FrTl3I4 (space group Cmmm), Cd substituting for Tl (site 1 of 2), 1 in 12 / r2SCAN+rVV10 / total magnetization of the cell 1 Bohr magnetons / maximum site-projected spin moment 0.517 Bohr magnetons
tetragonal Rb2KInF6, Pb_In defect, 1-in-4 replacement / PBEsol / total magnetization of the cell 1 Bohr magnetons / maximum site-projected spin moment 0.216 Bohr magnetons